Simulation summary

AlZnPtRu [F-43m], (110) slab, 8.5 Å thin film by r2SCAN -> workfunction 4.80 eV
ZrTiNb2N4 [P3m1], (11-20) surface, 4.5 Å film by MS-B86bl -> density of electronic states g(E) within roughly 0.2 eV on either side of the Fermi level 0.611 states/eV per atom
KEuPdO3 [C2/m], Hf substituting for Eu, 1 in 6 by PBEsol -> a-axis lattice constant 12.93 Å, cell parameter along the b axis 3.888 Å, c-axis length 7.315 Å, ⟨dNN⟩ (dopant site, 7-fold coordination) 2.215 Å, volume change per atom -0.952 %
Cu4ScLa [Cmmm], nickel substitutional on copper (NiCu), 1 in every 16 substituted by N12 -> density of electronic states g(E) within roughly 0.4 eV on either side of the Fermi level 0.752 states/eV per atom
Al2Zn2Pd3 [R-3m] by WC (remark: doubtful: it includes the strain energy of another functional's geometry) -> ΔHf -0.61 eV/atom
NiTi2B2 [P4/mbm], copper substitutional on nickel (CuNi), 1 in every 8 substituted by HSE12s -> density of electronic states g(E) within roughly 0.4 eV on either side of the Fermi level 0.367 states/eV per atom
MoTa [I4/mmm], niobium substitutional on tantalum (NbTa) (8-fold site), 1 in every 16 substituted by r2SCAN -> energy of substitution 0.09 eV
YPd2Sb, (11-20) film, about 11 Å thick (on the ordered crystal's own axes), with Au for the outermost Pd by r2SCAN -> workfunction 4.46 eV
VMoS3Se [P3m1], neutral molybdenum vacancy (Vac_Mo) (next to 6 S), 36-atom cell, chemical potentials of the pure elements by rVV10 -> E_f 5.52 eV
gallium tantalate (GaTaO4) [Pbcn] by r²SCAN+D3(BJ) -> ΔHf -2.70 eV/atom
MnCaC2O6 [R-3], bismuth substitutional on manganese (BiMn), 1 in every 4 substituted by DD-RSH-CAM -> calculated widest gap in the density of states around EF 4.074 eV, calculated energy separation between the highest filled and lowest empty states 2.047 eV, total magnetic moment per cell 16 Bohr magnetons, highest spin magnetic moment among all atomic sites 4.709 Bohr magnetons
Ta3Ba4LiO12 [Im-3m], neutral tantalum vacancy (VTa), periodic cell with 40 atoms by r2SCAN -> total magnetic moment per cell 5 Bohr magnetons, highest spin magnetic moment among all atomic sites 0.976 Bohr magnetons